Within r²SCAN+rVV10, the (10-14) surface of LiAlS2 (R-3m) is found to have a surface energy of 0.52 J/m². Within r²SCAN, LiMgGaP2 (Fdd2, No. 43) is found to have a volume of 19.0 Å³ per atom. Within r²SCAN+rVV10, a (10-3) slab of Ti2VO6 (C2/m, No. 12) is found to have a surface energy of 0.85 J/m². Within r²SCANh, RbLiO2 (C2/m) is found to have a formation energy of -1.35 eV per atom. CrMo2O6 (P4_2/mnm, No. 136) was studied in r²SCAN+U, where its magnetic moment equals 0.67 μB per atom. K2Cu3Ni6O18 (Cmcm, No. 63) was studied in r²SCAN, where its volume equals 13.8 Å³ per atom. Within r²SCAN, CsScReIr4As2 (P4/mmm, No. 123) is found to have a shear modulus of 54 GPa and a Young's modulus of 132 GPa. The (21-30) surface of RbLaO(CO3) (P-6m2) was studied in r²SCAN, where its surface energy equals 0.56 J/m².